Simulation summary

(11-20) TiCoAl2 surface (#166), 4.1 Å film; PBEsol; surface energy 1.83 J/m²
(010) CuMnBiSe3 surface (#11), 7.9 Å film; MACE-MPA-0 (machine-learned potential) (remark: not the ground state); surface energy 0.13 J/m²
(101) CaZr4Zn5 surface (#123), 6.6 Å film; GAM (remark: doubtful: it includes the strain energy of another functional's geometry); surface energy 1.85 J/m²
(11-20) KBiTe2 surface (#166), 4.5 Å film; HSE12 (remark: doubtful: it includes the strain energy of another functional's geometry); surface energy 0.17 J/m²
(001) HfTi2Sb surface (#63), 5.9 Å film; r²SCAN+SOC (remark: doubtful: it includes the strain energy of another functional's geometry); surface energy 1.92 J/m²
(11-20) ordered Mg0.25Hg0.75Te surface (#160), 6.9 Å film; PBEsol+D3(BJ) (remark: doubtful: it includes the strain energy of another functional's geometry); surface energy 0.52 J/m²
(100) LuVO3 surface (#62), 11.1 Å film; PBEsol; surface energy 1.52 J/m²
(10-10) Hf3Rh2PdAl3 surface (#189), 12.3 Å film; r2SCAN; surface energy 2.26 J/m²
(100) Pd5Au surface (#12), 6.8 Å film; r2SCAN; surface energy 1.46 J/m²
(11-20) HfCuZn surface (#187), 8.6 Å film; HSE06 (remark: doubtful: it includes the strain energy of another functional's geometry); surface energy 1.80 J/m²
(110) TiV2Ir surface (#40), 3.9 Å film; r2SCAN; surface energy 2.60 J/m²
neodymium dioxide (NdO2) (#12), (010) face, 6.0 Å film; r2SCAN; surface energy 1.00 J/m²
(010) Nb2Te3 surface (#11), 5.4 Å film; PBEsol; surface energy 0.73 J/m²
mercury(II) sulfide (HgS) (#31), (100) face, 3.8 Å film; LDA (remark: doubtful: it includes the strain energy of another functional's geometry); surface energy 0.16 J/m²
Ba2SbSnP (P21/m), (100) surface, 14.7 Å film; r2SCAN; surface energy 0.30 J/m²
(001) LiTiSi2O6 surface (#15), 5.0 Å film; r2SCAN; surface energy 1.67 J/m²
(010) NbV2W3Mo6 surface (#65), 4.7 Å film; r2SCAN; surface energy 3.77 J/m²
RbMgAgTe2 (I-4m2), (100) surface, 13.4 Å film; HSE06 (remark: doubtful: the cells may differ in a second way, such as a distortion that only some of them made, so their differences needn't come from the stated change); surface energy 0.29 J/m²
(010) CsRbTlBi surface (#44), 15.7 Å film; PBEsol; surface energy 0.22 J/m²
BaAsF (Cmcm), (110) surface, 8.5 Å film; r2SCAN; surface energy 0.66 J/m²
(100) Fr2MgF4 surface (#139), 4.2 Å film; PBEsol; surface energy 0.28 J/m²
(100) RuCo4Ni2 surface (#107), 6.3 Å film; PBEsol (remark: doubtful: the cells may differ in a second way, such as a distortion that only some of them made, so their differences needn't come from the stated change); surface energy 2.87 J/m²
(001) FeRhS4 surface (#14), 11.0 Å film; r2SCAN; surface energy 0.51 J/m²
(11-20) HgZn3S3Se surface (#160), 9.8 Å film; HSE06; surface energy 0.31 J/m²